DFT results

vdW-DF2 predicts that the (11-20) surface of Mg2Pd4In3 (P-3m1) (9.1 Å film) (remark: doubtful: it includes the strain energy of another functional's geometry) has an E_surf of 0.41 J/m². DFT-PBEsol gives the (101) facet of In4Pd5Zr (P4/mmm) (6.5 Å thick film) an E_surf of 1.47 J/m². DFT-r2SCAN gives the (11-20) facet of HfZnN2 (P3m1) (8.1 Å thick film) an E_surf of 1.74 J/m². DFT-r2SCAN predicts that the (11-20) facet of Ti3MgO6 (R-3) (5.2 Å thick film) has an E_surf of 1.38 J/m². DFT-PBEsol gives the (100) facet of ScLa2Mg5 (I4/mmm) (7.5 Å thick film) (remark: doubtful: the cell's symmetry or starting geometry may have kept it from a lower structure) an E_surf of 0.92 J/m². DFT-HSE06 predicts that the (110) facet of CuNaC2 (P4/mmm) (7.9 Å thick film) has an E_surf of 0.17 J/m². rMS-RPBEl predicts that the (10-10) surface of V6Au (R-3) (16.1 Å film) (remark: doubtful: it includes the strain energy of another functional's geometry) has an E_surf of 2.47 J/m². DFT-r2SCAN gives the (100) surface of Zr2PtGe (P21/m) (10.2 Å film) an E_surf of 1.75 J/m².